{"compound": "Gd2O3(110) (Ia-3)/Y2O3(110) (Ia-3) heterostructure", "method": "r2SCAN+rVV10 with HSE06 band edges", "remark": "4f levels left out", "valence band offset (Gd2O3 relative to Y2O3) [eV]": 0.19, "conduction band offset (Gd2O3 relative to Y2O3) [eV]": -0.09}
{"compound": "MgGeP2(110) (I-42d)/CuGaSe2(110) (I-42d) heterostructure", "method": "HSE06 hybrid DFT", "remark": "not checked against measurements", "valence band offset (MgGeP2 relative to CuGaSe2) [eV]": -0.39, "conduction band offset (MgGeP2 relative to CuGaSe2) [eV]": 0.32}